According to optB88-vdW//rev-vdW-DF2, CH3CHCH2 adsorbed on Al/Ni-terminated NiAl(110) (remark: the same calculation in rev-vdW-DF2 missed its lab check) has an adsorption energy E_ads (negative = bound) of -0.38 eV and a formation energy ΔE_f with respect to gaseous CH4 and H2 of 2.42 eV.
According to rev-vdW-DF2, a coherent epitaxial Zr film on Mo(100) (remark: the same calculation in r2SCAN+rVV10 missed its lab check on wetting) has a formation energy per atom of monolayer 1 relative to the unstrained bulk metal (negative = wetting) of -1.22 eV, a formation energy per atom of monolayer 2 relative to the unstrained bulk metal of 0.09 eV, a formation energy per atom of monolayer 3 relative to the unstrained bulk metal of 0.01 eV, a surface energy change Δγ at 1 ML, with the film metal referenced to its bulk of -1.97 J m⁻², a first-layer binding energy per atom with respect to isolated gas-phase atoms (positive if bound) of 7.57 eV and an energy per atom to bury the first monolayer beneath the top substrate layer of 1.56 eV.
According to r2SCAN+rVV10//ωB97M-V, the gas-phase reaction Si(CH3)3(OC(CF3)(CHC(CF3)(O))) → Hhfac + Si(CH2)(CH3)2 (Hhfac: hexafluoroacetylacetone (enol)) (remark: the same calculation in ωB97M-V missed its lab check on main-group barriers; the saddle lies below the separated products) has an Eyring activation enthalpy at 298 K (single step) of 280.7 kJ mol⁻¹.
At the LDA level, polar o-ZrO2 co-doped on the cation sublattice with La (12.5%) and Nb (12.5%) (zero stress, one Zr24La4Nb4O64 SQS supercell, coherent switching path through the t-phase) (remark: the same calculation in r2SCAN+rVV10 missed its lab check; the polar phase is strongly distorted; real films switch at far lower fields) shows a homogeneous-switching coercive field from the path's steepest slope, forward of 6.6 MV/cm and a backward-switching intrinsic E_c, from the steepest gradient of the energy–polarization path of 6.7 MV/cm.
According to ωB97M-V//ωB97X-D3(BJ), the gas-phase dissociative ionization e⁻ + LaCl2(OiPr) → LaCl(OiPr)⁺ + Cl + 2 e⁻ (remark: not checked against measurements) has a thermochemical onset at 0 K of 10.54 eV.
At the r2SCAN ΔSCF level, a H interstitial defect in HfZrO4 (Pc) (polar orthorhombic phase, Hf and Zr in alternate (001) planes, charge +1, atom: Zr with 7 O at 2.02 to 2.32 Å, 4.3 Å from the defect) (remark: such values missed their lab check, which had only other elements) shows a Zr 3d core-level binding energy shift from the defect-free crystal of 0.18 eV, an initial-state component of the zirconium 3d XPS chemical shift, referenced to the defect-free host of 0.18 eV and a screening contribution to the Zr 3d binding-energy shift with respect to the pristine crystal of 0.00 eV.
At the ωB97M-V//ωB97X-D3(BJ) level, gaseous IrCl2 shows a ground-state spin degeneracy 2S+1 of 4.
At the PBEsol ΔSCF on r2SCAN geometries level, the N–H complex (N_i–H_i) in wurtzite AlN (P6_3mc) (charge 0, atom: N with 1 H at 1.03 Å, 1 N at 1.46 Å and 2 Al at 1.81 to 1.87 Å, part of the defect) (remark: such values missed their lab check) shows a N 1s core-level binding energy shift from the defect-free crystal of 1.60 eV.
According to HSE06 on r2SCAN geometries, an O atom (of a hydroxyl; neighbours Zn at 1.97 Å (which has 4 O), In at 2.12 Å (4 O), In at 2.49 Å (6 O); H at 0.975 Å; 0.97 Å from the defect) at interstitial H (charge +1; as a hydroxyl; nearest metals Zn at 2.4 Å, In at 2.6 Å, In at 2.9 Å, In at 3.1 Å and Ga at 3.2 Å) in amorphous InGaZnO4 of low density (5.24 g/cm³) (remark: such values missed their lab check; a learned potential made the glass) has an electric quadrupole coupling constant C_Q of the O-17 nucleus of -6.33 MHz and a quadrupolar asymmetry parameter η_Q of 0.52.
According to transition-state theory on PBE0-D3(BJ), the gas-phase reaction In(OMe)3 → InH(OMe)2 + HCHO (remark: not checked against measurements) has a log10[k∞(200 °C)/s⁻¹] of -1.9, a log10[k∞(300 °C)/s⁻¹] of 0.7 and a log10[k∞(400 °C)/s⁻¹] of 2.6.
According to PBE0-D3(BJ)//ωB97X-D3(BJ), gaseous OPh (name: phenoxyl radical) (remark: not checked against measurements) has a first vertical ionization energy of 8.81 eV, an EA_vert of 2.05 eV and a vertical detachment energy of the anion of 2.19 eV.
At the HSE level, a Ge substitutional on Se in sphalerite ZnSe shows a ZPL for capture of a valence-band hole (initial charge state -1) of 1.43 eV, a relaxation energy for hole capture in charge state -1 of 0.42 eV, a mean phonon energy E_ph for capture of a hole by the -1 charge state of 20 meV, a HR factor S, lower limit (h⁺ capture, charge state -1) of 20.9, a classical activation energy for non-radiative capture of a hole by the defect with charge -1 of 0.60 eV and a PL band maximum ħω_max for radiative capture of a VBM hole in charge state -1 of 1.01 eV.